Task: estimate the HSE06 result for BAl4As4Sb in No. 119 (+1.5% shear strain between [100] and [001]) (remark: without LO-TO splitting).
Answer: maximum zone-center phonon frequency (no LO-TO splitting) 576 cm^-1

Task: estimate the PBEsol result for YNbSe4 in No. 15.
Answer: mean atomic volume 23.9 Å^3/atom

Task: estimate the PET-OMAD-S (machine-learned potential) result for In2Ga2PAs3 in No. 160 (at 1 GPa).
Answer: mean atomic volume 24.4 Å^3/atom

Q: What does r2SCAN give for pyrite-type SiN2 (-1% uniaxial strain along [111])?
A: The lowest zone-centre optic mode frequency (negative when imaginary) is 420.9 cm^-1, the average electronic part of the relative permittivity is 5.182, the polarization-averaged long-wavelength refractive index is 2.276 and the birefringence Δn (n_e − n_o) is -0.013.

Q: What does r2SCAN give for K2PdS2 in No. 36?
A: The mean atomic volume is 24.9 Å^3/atom.

Task: estimate the r2SCAN result for Pb5STe4 in No. 160.
Answer: hole eff. mass (directional harmonic avg.) 0.797 m_0

Task: estimate the BEEF-vdW result for SrCaBi3 in C2/c.
Answer: computed energy band gap 0.00 eV

Q: What does LDA give for FeTaCSe2 in P3m1?
A: The mean atomic volume is 14.9 Å^3/atom.

Task: estimate the PBEsol result for YSc3S4 in No. 221.
Answer: near-Fermi-level density of states (DOS, window half-width ≈ 0.4 eV) 0.507 states/eV per atom, highest Γ-point phonon frequency of the simulation cell 370.6 cm^-1 and mixing energy relative to YS and ScS in the Fm-3m structure 33.12 meV atom⁻¹

Q: What does HSE06 give for Rb2LiAlF6 in No. 164?
A: The mean atomic volume is 15.2 Å^3/atom.

Q: What does PBEsol give for Al5P3Sb2 in No. 160 (remark: without LO-TO splitting)?
A: The maximum zone-center phonon frequency (no LO-TO splitting) is 445 cm^-1.

Q: What does r2SCAN give for LiCa2NSe in No. 123?
A: The electron effective mass is 0.37 m_0.